Q: What does r²SCAN give for SiO₂/Si(110) interface with a nearby oxygen vacancy (2.6 Å into the amorphous SiO2 from interface 2, at a site bonded to 2 Si) (remark: one site in one model; shallow levels aren't counted)?
A: The charge state of lowest formation energy over the whole Si band gap is 0.00 e.

Q: What does HISS give for the chlorine–oxygen-vacancy complex in the vicinity of the Si(001)–HfSiO₄ interface (0.4 Å into the amorphous HfSiO4 from interface 1, the upper (001) face of Si against HfSiO4) (remark: one site in one model; shallow levels aren't counted)?
A: The charge state of lowest formation energy over the whole Si band gap is 1 e.